Computed values

compound; system; method; remark; result
non-crystalline In–Ga–Zn oxide with [In]:[Ga]:[Zn] = 1:3:6; "Zn atom (bonded to 4 O; 3.77 Å from the defect) at an O vacancy holding one H (charge +1; as H on metal; the missing O was bonded to 1 Ga and 3 Zn; nearest metals Ga at 1.7 Å, Zn at 2.0 Å, Zn at 2.1 Å, Zn at 2.6 Å and Zn at 3.4 Å)"; LAK on r²SCAN geometries; "such values missed their lab check; a learned potential made the glass"; quadrupole coupling C_Q of ⁶⁷Zn 15.2 MHz
amorphous In-Zn mixed oxide with a molar In-to-Zn ratio of 2:1; "Zn atom (bonded to 4 O; 3.49 Å from the defect) at an O vacancy (charge +2; the missing O was bonded to 2 In and 1 Zn; nearest metals In at 2.4 Å, Zn at 2.6 Å, In at 2.8 Å, In at 3.0 Å and In at 3.1 Å)"; r²SCAN; "such values missed their lab check; a learned potential made the glass"; "quadrupole coupling C_Q of ⁶⁷Zn 24.2 MHz; field-gradient asymmetry η 0.54"